PbTcO3 (Fd-3m) / DFT-r2SCAN / centroid of the Pb-projected phonon DOS: 59 cm-1 / centroid of the Tc-projected phonon DOS: 255 cm-1 / centroid of the O-projected phonon DOS: 400 cm-1
Sr2ThH8 (Immm) / DFT-r2SCAN / centroid of the Sr-projected phonon DOS: 123 cm-1 / centroid of the Th-projected phonon DOS: 108 cm-1 / centroid of the H-projected phonon DOS: 880 cm-1
calcium zirconium oxide CaZrO3 (R-3) / DFT-r2SCAN / centroid of the Ca-projected phonon DOS: 227 cm-1 / centroid of the Zr-projected phonon DOS: 231 cm-1 / centroid of the O-projected phonon DOS: 413 cm-1
chromium tungsten fluoride CrWF6 (R-3) / r2SCAN+U / centroid of the Cr-projected phonon DOS: 344 cm-1 / centroid of the W-projected phonon DOS: 161 cm-1 / centroid of the F-projected phonon DOS: 323 cm-1
inverse spinel Mg2SnO4 (Imma) / DFT-r2SCAN / centroid of the Mg-projected phonon DOS: 335 cm-1 / centroid of the Sn-projected phonon DOS: 216 cm-1 / centroid of the O-projected phonon DOS: 459 cm-1
magnesium cadmium zinc oxide Mg14CdZnO16 (Pmmm) / DFT-r2SCAN / centroid of the Mg-projected phonon DOS: 335 cm-1 / centroid of the Cd-projected phonon DOS: 174 cm-1 / centroid of the Zn-projected phonon DOS: 192 cm-1 / centroid of the O-projected phonon DOS: 431 cm-1
YScO2Te (P2_1/m) / DFT-r2SCAN / centroid of the Y-projected phonon DOS: 178 cm-1 / centroid of the Sc-projected phonon DOS: 254 cm-1 / centroid of the O-projected phonon DOS: 425 cm-1 / centroid of the Te-projected phonon DOS: 99 cm-1
barium titanium antimonide Ba4TiSb4 (P4_2/nmc) / r2SCAN+rVV10 / centroid of the Ba-projected phonon DOS: 74 cm-1 / centroid of the Ti-projected phonon DOS: 232 cm-1 / centroid of the Sb-projected phonon DOS: 92 cm-1
bixbyite In2O3 (Ia-3) / DFT-r2SCAN / centroid of the In-projected phonon DOS: 175 cm-1 / centroid of the O-projected phonon DOS: 429 cm-1
Ta-Pd-Cu compound TaPd5Cu2 (I4/mmm) / DFT-r2SCAN / centroid of the Ta-projected phonon DOS: 109 cm-1 / centroid of the Pd-projected phonon DOS: 151 cm-1 / centroid of the Cu-projected phonon DOS: 159 cm-1
strontium zinc fluoride SrZn2F6 (P-31m) / DFT-r2SCAN / centroid of the Sr-projected phonon DOS: 135 cm-1 / centroid of the Zn-projected phonon DOS: 193 cm-1 / centroid of the F-projected phonon DOS: 269 cm-1
yttrium boride YB12 (Fm-3m) / DFT-r2SCAN / centroid of the Y-projected phonon DOS: 180 cm-1 / centroid of the B-projected phonon DOS: 663 cm-1
GeO2 (I-42d) / DFT-r2SCAN / centroid of the Ge-projected phonon DOS: 301 cm-1 / centroid of the O-projected phonon DOS: 493 cm-1
NiVO4 (C2/m) / r2SCAN+U / first moment of the normalized phonon density of states: 403 cm-1 / first-moment Debye temperature: 773 K / widest gap in the phonon density of states: 99 cm-1 / zero-point energy: 74.9 meV atom⁻¹ / specific heat cv at 298 K: 0.627 J/(g K)
Sr2Cu2ZnO2Se2 (I4/mmm) / DFT-r2SCAN / centroid of the Sr-projected phonon DOS: 132 cm-1 / centroid of the Cu-projected phonon DOS: 87 cm-1 / centroid of the Zn-projected phonon DOS: 174 cm-1 / centroid of the O-projected phonon DOS: 342 cm-1 / centroid of the Se-projected phonon DOS: 140 cm-1
SrV2O(PO4)2 (Pnma) / r2SCAN+U / centroid of the Sr-projected phonon DOS: 134 cm-1 / centroid of the V-projected phonon DOS: 294 cm-1 / centroid of the P-projected phonon DOS: 649 cm-1 / centroid of the O-projected phonon DOS: 502 cm-1
ytterbium cobalt germanide YbCoGe2 (Cmcm) / DFT-r2SCAN / centroid of the Yb-projected phonon DOS: 83 cm-1 / centroid of the Co-projected phonon DOS: 203 cm-1 / centroid of the Ge-projected phonon DOS: 161 cm-1
BaSrAg2S2F2 (P4mm) / DFT-r2SCAN / centroid of the Ag-projected phonon DOS: 71 cm-1 / centroid of the Ba-projected phonon DOS: 104 cm-1 / centroid of the Sr-projected phonon DOS: 123 cm-1 / centroid of the S-projected phonon DOS: 193 cm-1 / centroid of the F-projected phonon DOS: 244 cm-1
CuRhF6 (R-3) / DFT-r2SCAN / centroid of the Cu-projected phonon DOS: 243 cm-1 / centroid of the Rh-projected phonon DOS: 267 cm-1 / centroid of the F-projected phonon DOS: 326 cm-1
barium gallium oxide BaGa2O4 (Cc) / DFT-r2SCAN / centroid of the Ba-projected phonon DOS: 100 cm-1 / centroid of the Ga-projected phonon DOS: 247 cm-1 / centroid of the O-projected phonon DOS: 438 cm-1
Ta7Co6 μ phase / DFT-r2SCAN / centroid of the Ta-projected phonon DOS: 126 cm-1 / centroid of the Co-projected phonon DOS: 211 cm-1
hexagonal elpasolite Cs2NaCrF6 / r2SCAN+U / centroid of the Cs-projected phonon DOS: 68 cm-1 / centroid of the Na-projected phonon DOS: 209 cm-1 / centroid of the Cr-projected phonon DOS: 338 cm-1 / centroid of the F-projected phonon DOS: 270 cm-1
HgGaSbTe (R3m) / r2SCAN+rVV10 / centroid of the Hg-projected phonon DOS: 63 cm-1 / centroid of the Ga-projected phonon DOS: 157 cm-1 / centroid of the Sb-projected phonon DOS: 125 cm-1 / centroid of the Te-projected phonon DOS: 112 cm-1
full-Heusler Ni2NbGa / DFT-r2SCAN / centroid of the Ni-projected phonon DOS: 125 cm-1 / centroid of the Nb-projected phonon DOS: 176 cm-1 / centroid of the Ga-projected phonon DOS: 171 cm-1
MoPt2-type VPt2 (Immm) / DFT-r2SCAN / centroid of the V-projected phonon DOS: 212 cm-1 / centroid of the Pt-projected phonon DOS: 125 cm-1
strontium calcium selenide SrCa2Se3 (P-3m1) / r2SCAN+rVV10 / centroid of the Sr-projected phonon DOS: 124 cm-1 / centroid of the Ca-projected phonon DOS: 175 cm-1 / centroid of the Se-projected phonon DOS: 128 cm-1
BaNb2O3(PO4)2 (R-3c) / DFT-r2SCAN / centroid of the Ba-projected phonon DOS: 78 cm-1 / centroid of the Nb-projected phonon DOS: 248 cm-1 / centroid of the P-projected phonon DOS: 641 cm-1 / centroid of the O-projected phonon DOS: 476 cm-1
copper gallium sulfide CuGaS2 (Pmn2_1) / DFT-r2SCAN / centroid of the Cu-projected phonon DOS: 117 cm-1 / centroid of the Ga-projected phonon DOS: 170 cm-1 / centroid of the S-projected phonon DOS: 275 cm-1
HoAlO3 (Pnma) / DFT-r2SCAN / centroid of the Ho-projected phonon DOS: 140 cm-1 / centroid of the Al-projected phonon DOS: 435 cm-1 / centroid of the O-projected phonon DOS: 478 cm-1
Mn2Si(P2O7)2 (C2/c) / r2SCAN+U / centroid of the Mn-projected phonon DOS: 184 cm-1 / centroid of the Si-projected phonon DOS: 613 cm-1 / centroid of the P-projected phonon DOS: 645 cm-1 / centroid of the O-projected phonon DOS: 529 cm-1
lanthanum aluminum oxide La3AlO6 (Cmc2_1) / DFT-r2SCAN / centroid of the La-projected phonon DOS: 140 cm-1 / centroid of the Al-projected phonon DOS: 465 cm-1 / centroid of the O-projected phonon DOS: 381 cm-1
Gd2CBr (P6_3/mmc) / DFT-r2SCAN / centroid of the Gd-projected phonon DOS: 115 cm-1 / centroid of the C-projected phonon DOS: 375 cm-1 / centroid of the Br-projected phonon DOS: 111 cm-1